When Zn2AgMn (space group P4/mmm, tetragonal) is calculated with r2SCAN meta-GGA, the slope of ln(magnetic moment) vs. ln(volume) is 0.46 and the bulk modulus is 101 GPa. When Mo2NbTa (space group F-43m, cubic) is calculated with r2SCAN meta-GGA, the volume is 16.6 A^3/atom. When Ca3YZn4 (space group P4/mmm) is calculated with r2SCAN meta-GGA, the width of the hyperbolic region is 0.00 eV and the ⟨ε2^inter⟩ (800–2500 nm) is 25. When Sn2AuLa (space group Immm, orthorhombic) is calculated with r2SCAN meta-GGA, the mean atoms-in-molecules (AIM) charge on La is 1.49 e, the mean atoms-in-molecules (AIM) charge on Au is -1.16 e and the mean atoms-in-molecules (AIM) charge on Sn is -0.17 e.